Calculated properties

Formula & Space group & Theory & Volume [Å³ per atom] \\
\hline
WHfO4 & P4/nmm & r²SCAN & 10 \\